[r2SCAN+rVV10] Cu self-adatom on Cu(100) with 25 at.% Al in the outermost layer (remark: the added element's arrangement is assumed): distance to the nearest Cu atom (at the easiest hop's saddle) = 2.28 Å, height above the clean surface's outermost atom (at the easiest hop's saddle) = 1.82 Å, Bader charge (at the easiest hop's saddle) = -0.35 e, magnitude of its Hirshfeld spin moment (at the easiest hop's saddle) = 0.00 μB